Computed values

Calculations on Sb4AsPS4 in Cm with r²SCAN+D3(BJ) yield an E_form of -0.25 eV per atom.